Task: estimate the rev-vdW-DF2 result for RuCl2(CO)3 adsorbed on Ru(0001) with an Zn precoverage of 15.7 nm⁻² (simulation cell of 1.02 nm² in the surface plane) (remark: this method missed its lab check on clean surfaces; it may split as it lands).
Answer: adsorption energy (negative if bound) -2.19 eV

Q: What does ωB97M-V//r2SCAN+rVV10 give for AlMe2(OiPr) adsorbed on bare monoclinic HfO2(001) (intact molecule, surface coverage 0.95 nm^-2) (remark: not checked against measurements; counts from the monomer, though the vapour can be largely dimers; the surface is metastable, as it has a lower form; at best metastable, as a reacted form is lower in r2SCAN+rVV10; a bond of the surface opens)?
A: The adsorption energy (negative if bound) is -4.27 eV.

Task: estimate the r2SCAN+rVV10//rev-vdW-DF2 result for MoO2Br2 adsorbed on Mo(321) already carrying 12.6 NH adsorbates per square nanometre (simulation cell of 1.11 nm² in the surface plane) (remark: the same calculation in rev-vdW-DF2 missed its lab check on clean surfaces; it may split as it lands; a ligand has nearly left the adsorbed molecule).
Answer: adsorption energy (negative if bound) -4.15 eV

Task: estimate the rev-vdW-DF2 result for Ru(acac)2(CO)2 adsorbed on Al-terminated RuAl(100) precovered with 14.9 Al per nm² (1.61 nm² cell, acac: acetylacetonate) (remark: this method missed its lab check on clean surfaces; the program warned about an electronic state; an adsorbed state may be short-lived; the layer is metastable).
Answer: adsorption energy (negative if bound) -1.50 eV

Task: estimate the ωB97M-V//r2SCAN+rVV10 result for CF2 adsorbed on bare 4H-SiC(11-20) (coverage 0.93 per nm², intact) (remark: the same calculation in r2SCAN+rVV10 missed its lab check; at best metastable, as a reacted form is lower in r2SCAN+rVV10).
Answer: adsorption energy (negative if bound) -2.90 eV

Task: estimate the RPBE//rev-vdW-DF2 result for CF2O/Rh(100) (remark: the same calculation in rev-vdW-DF2 missed its lab check; some starts fell apart, so it may be short-lived).
Answer: adsorption energy (negative if bound) 0.16 eV and formation energy (against H2O(g), CH4(g), HF(g) and H2(g)) 3.16 eV

Task: estimate the rev-vdW-DF2 result for adsorbed SiH3CH3 on the silicon-terminated (111) surface of NiSi2 already bearing 5.2 CH2CHCH2 per square nanometer (simulation cell of 1.15 nm² in the surface plane) (remark: this method missed its lab check on clean surfaces; the surface itself rearranges; the layer has a lower arrangement that the search missed; the search may have missed a lower arrangement of the layer).
Answer: adsorption energy (negative if bound) -0.30 eV and change in adsorption energy from the clean surface (positive if weaker) -0.03 eV

Task: estimate the RPBE//rev-vdW-DF2 result for SiCl4 adsorbed on I-precovered (6.5 nm⁻²) Si-terminated TaSi2(10-12) (simulation cell of 1.53 nm² in the surface plane) (remark: the same calculation in rev-vdW-DF2 missed its lab check on clean surfaces; the surface itself rearranges; an adsorbed state may be short-lived; the search may have missed a lower arrangement of the layer).
Answer: adsorption energy (negative if bound) 0.17 eV and change in adsorption energy from the clean surface (positive if weaker) -0.06 eV

Q: What does r2SCAN+rVV10 give for EtSH adsorbed on GaN(10-10), with one F on each top Ga and one H on each top N (intact molecule, surface coverage 1.01 nm^-2) (remark: not checked against measurements)?
A: The adsorption energy (negative if bound) is -0.75 eV.

Q: What does rev-vdW-DF2 give for CH2CNH adsorbed on Ni/Si-terminated NiSi(010) (axes b < a < c) (remark: this method missed its lab check)?
A: The adsorption energy (negative if bound) is -2.85 eV and the formation energy (against CH4(g), NH3(g) and H2(g)) is 1.45 eV.

Q: What does rev-vdW-DF2 give for IrCl(CO)3 adsorbed on Ir(111) with an O precoverage of 7.8 nm⁻² (simulation cell of 1.03 nm² in the surface plane) (remark: this method missed its lab check on clean surfaces)?
A: The adsorption energy (negative if bound) is -1.96 eV.

Q: What does r2SCAN+rVV10 give for SiMe3(NMe2) adsorbed on AlN(10-10), with one F on each top Al and one H on each top N (intact molecule, surface coverage 1.08 nm^-2) (remark: not checked against measurements)?
A: The adsorption energy (negative if bound) is -0.65 eV.